First-principles data

formula, space group, case, method, theoretical difference between the minimum direct gap and the fundamental band gap of the freestanding monolayer [eV], monolayer ionization potential [eV], work function difference ΔΦ between the two faces of a free-standing layer [eV], theoretical ΔEg (free-standing 1L − bulk) [eV], total magnetic moment per area of an isolated single layer [μB per nm²]
AlO(OH), P21, -, r²SCAN+rVV10, 0.21, 7.86, 0.00, 0.48, 0
Bi2 O1 S2, P4/nmm, -, rev-vdW-DF2, 0.00, 5.28, 0.00, 0.06, 0
Mg2Al2Se5, P-3m1, -, r²SCAN+rVV10, 0.00, 5.18, 0.00, 0.15, 0
BeHCl, C2221, orbitals: Be Cl H, r²SCAN+rVV10, 0.17, 7.87, 0.00, 0.15, 0
Se2 Te1, C2/m, -, r²SCAN+D4, 0.37, 5.49, 0.00, 1.23, 0
F1 H1 Mg1 O1, P2_1/m, -, vdW-DF3-opt2, 0.00, 6.35, 0.00, -0.23, 0
WO3, P21/m, -, r²SCAN+D4, 0.97, 9.01, 0.00, -0.10, 0
TiNI, Pca21, -, r²SCAN+rVV10, 0.06, 6.32, 0.00, 0.13, 0
Cl4 Nb1 O4 Re1, C2, -, r²SCAN+rVV10, 0.00, 8.01, 0.00, 0.04, 0
2H-PbI2, -, -, vdW-DF-cx, 0.35, 6.37, 0.00, 0.40, 0
Cl4 Te3 Zr2, Cm, -, r²SCAN+rVV10, 0.00, 6.07, 0.55, 0.35, 0
Ca2PoBr2, R-3m, -, rev-vdW-DF2, 0.37, 5.45, 0.00, 0.10, 0
F6 H6 Na2 O1, P2_1/c, -, r²SCAN+rVV10, 0.01, 9.82, 0.00, 0.10, 0
CuBr, P4/nmm, -, DFT-r2SCAN, 0.00, 5.41, 0.00, 0.59, 0
Ac1 Cl2 F1, P6_3/mmc, -, rev-vdW-DF2, 0.11, 8.32, 0.00, 0.54, 0
Cl3 Ir1 S1, P2_1, -, r²SCAN+rVV10, 0.04, 6.36, 0.00, 0.10, 0
FeOCl-type ZrNBr, -, -, optB86b-vdW, 0.00, 6.54, 0.00, 0.03, 0
B1 O3 Sb1, R3c, -, r²SCAN+D4, 0.07, 6.89, 2.20, 0.70, 0
Cl2 F1 Ti1, P4_2/mmc, -, r²SCAN+U+rVV10, 0.07, 6.76, 0.00, -0.19, 7.2
YCl3, C2/m, -, r²SCAN+rVV10, 0.00, 8.74, 0.00, 0.53, 0
B1 Cl1 O3 Si1, P-1, -, DFT-r2SCAN, 0.00, 8.33, 0.53, 0.40, 0
Cl4 Te4 Zr3, P3m1, -, r²SCAN+D4, 0.00, 5.41, 0.17, 0.08, 0
As2 Te3, Cm, -, rev-vdW-DF2, 0.05, 5.18, 0.41, 1.42, 0
Be6 F17 K3 Li2, R3, orbitals: Be F K Li, r²SCAN+rVV10, 0.07, 9.69, 0.00, 0.02, 0
Ag2 Li1 Ta1 Te4, I222, -, r²SCAN+rVV10, 0.74, 5.25, 0.00, 0.01, 0
Te3 Y2, R-3m, -, r²SCAN+rVV10, 0.71, 6.18, 0.00, 0.33, 0
Cl2 Nb1 Se2, C2/m, -, r²SCAN+rVV10, 0.00, 5.53, 0.00, 0.54, 0
Br2 Mo1 O2, Cc, -, vdW-DF3-opt2, 0.08, 7.02, 0.02, 0.06, 0
Pb2TeI2, R-3m, -, rev-vdW-DF2, 0.00, 6.13, 0.00, 0.23, 0
Cl1 I1 Nb1 S2, Cm, -, r²SCAN+rVV10, 0.14, 5.72, 0.29, 0.19, 0
GaTeI, R3m, -, DFT-r2SCAN, 0.00, 5.49, 0.66, 0.17, 0
Br2 Pd1 Rh1 Se2, C2/m, -, r²SCAN+rVV10, 0.17, 6.05, 0.00, 0.21, 0